1. Mg2Ti7O2N7 (space group I4/mmm): r²SCAN+rVV10 magnetic moment 0.00 μB/atom
2. LiInF4 (space group Pbcn): r2SCAN E_f -2.88 eV per atom
3. GdZr7O15F (space group P1), temperature: 1000: PET-OMat corrected by r²SCAN, by classical dynamics at 300 K coefficient of linear thermal expansion (CLTE) at room temperature from MD simulations using a DFT-corrected machine-learning potential 9.8 10⁻⁶/K
4. (H3O)NH4Ge2Cl6 (space group R3): r²SCAN+rVV10 ρ_calc 2.31 g/cm3, cohesive energy 3.21 eV per atom
5. K27Li5Si32 (space group R3): HSE06 magnetic moment 0.00 μB/atom
6. Nb6Si5 (space group Ccce): r2SCAN magnetic moment 0.00 μB/atom
7. Ga2SiTe (space group I-42d): r²SCAN+rVV10 compression modulus 59 GPa
8. Sr3AsN (space group Pnma): r2SCAN E_f -1.10 eV per atom